Simulation summary

1. 4H-SiC(000-1) slab whose top C atoms each carry one H, after adsorbing 4.1 HCl per nm², A = 0.98 nm² per surface cell: r2SCAN+rVV10 (remark: a rebuilt layer, which a real surface needn't reach; on the hexagonally stacked one of this polytype's two terraces) average Bader charge before modification on lifted surface Si bonded to 3 added Cl 2.91 e, final mean Bader charge on lifted surface Si with 3 bonds to added Cl 2.95 e, d_avg of uncleaved silicon–carbon back bonds before the surface is modified (surface Si subsequently raised and coordinated by 3 added Cl) 1.873 Å, average length of the remaining back bonds to C on the modified surface, for lifted surface Si binding 3 added Cl 1.854 Å
2. initially bare tetragonal SrTiO3(001), TiO2-ended, after replacing 5.0 O per nm² by S, A = 1.21 nm² per surface cell: r2SCAN+rVV10 (remark: a rebuilt layer, which a real surface needn't reach) pre-modification mean Bader charge of surface Sr that becomes bonded to 1 added S 1.62 e, average Bader charge on surface Sr atoms with 1 added S, after surface modification 1.60 e, initial mean bond distance to back-bonded O neighbors, intact bonds, for surface Sr that takes up 1 added S 2.698 Å, mean interatomic distance along intact Sr–O back bonds in the modified surface, for surface Sr binding 1 added S 2.680 Å
3. GaN(10-10) slab, initially bare, with H surface coverage of 2.0 atoms per square nanometre, A = 0.99 nm² per surface cell: r2SCAN+rVV10 pre-modification mean Bader charge of surface N that becomes bonded to 1 added H -1.59 e, average Bader charge on surface N atoms with 1 added H, after surface modification -1.48 e, initial mean bond distance to back-bonded Ga neighbors, intact bonds, for surface N that takes up 1 added H 1.858 Å, mean interatomic distance along intact N–Ga back bonds in the modified surface, for surface N binding 1 added H 1.949 Å
4. initially bare α-Al2O3(0001), after replacing 2.9 O per nm² by S, A = 1.37 nm² per surface cell: r2SCAN+rVV10 (remark: a rebuilt layer, which a real surface needn't reach) average Bader charge before modification on lifted surface Al bonded to 1 added S 2.60 e, final mean Bader charge on lifted surface Al with 1 bonds to added S 2.49 e, d_avg of uncleaved aluminum–oxygen back bonds before the surface is modified (surface Al subsequently raised and coordinated by 1 added S) 1.798 Å, average length of the remaining back bonds to O on the modified surface, for lifted surface Al binding 1 added S 1.767 Å